Computed values

Crystal & Symmetry & Method & Remark & Result \\
\hline
thallium(I) nitrate & R3m & DFT (r2SCAN) & doubtful: it relaxed to a cell whose proportions differ from the given one's by over 8% & calculated smallest direct gap 3.377 eV \\
CaMgGe & P4/nmm & PET-MAD-S 1.6 (machine-learned potential) & - & formation energy -0.65 eV per atom \\